Computed values

NaHF2 in R-3m, #166
functional: DFT (PBEsol)
Hill shear modulus: 10.75 GPa
isotropic Young's modulus in the Voigt–Reuss–Hill (VRH) scheme: 29.14 GPa
elastic constant C11: 43.81 GPa
elastic constant C12: 18.07 GPa
elastic constant C13: 27.36 GPa